| Crystal | Symmetry | Case | Functional | Calculated electronic band gap [eV] | experimental value |
|---|---|---|---|---|---|
| Cs1 Hg1 Rb1 Te1 | F$\bar{4}$3m | - | DD-RSH-CAM | 2.80 | - |
| Ta9SnPb2 | C2/m | - | DFT-PBEsol | 0.00 | - |
| VRh7 | Fm-3m | - | r²SCAN+rVV10 | 0.00 | - |
| AgBO$_{2}$ (silver metaborate) | Cc | - | DFT-HSE06 | 2.77 | - |
| Au2 Mg1 Y1 | P4/mmm | - | DFT-r2SCAN | 0.00 | - |
| Ag2 Au5 Cd1 | Immm | - | HSE12s | 0.00 | - |
| CdS | P63mc | - | DFT-HSE06 | 2.21 | CdS (wurtzite, zincblende): band gap = 2.42 eV (300 K, direct) |
| Hf2 N2 Se1 | C2/m | - | GW (G0W0 from r²SCAN) | 1.36 | - |
| Al2 Ca1 Mg2 Se6 | P1 | - | MS1 | 2.62 | - |
| trigonal BaSi2 | P-3m1 | at 4 GPa | DFT-r2SCAN | 0.00 | BaSi2 (orthorhombic, BaSi2 type, Pnma) at ambient pressure: band gap = 1.3 eV (300 K, indirect; one of two listed values) |
| InAlSe2 | P-1 | on the lattice of InAlS2 | DFT-PBEsol | 0.00 | - |
| Mo1 Ni6 Zn1 | P4/mmm | in the unit cell of MoPd$_{6}$Zn | DFT-HSE06 | 0.00 | - |